Calculated properties

TaPt2Si3 (tantalum platinum silicide) (space group Pmc2_1, No. 26) by PET-OMat-S (machine-learned potential) → lowest optical phonon at the zone centre (negative if imaginary) 39.93 cm⁻¹
TlCdCl3 (thallium cadmium chloride) (space group Pm-3m, No. 221) by PET-OMAD-S (machine-learned potential) → lowest optical phonon at the zone centre (negative if imaginary) -41.35 cm⁻¹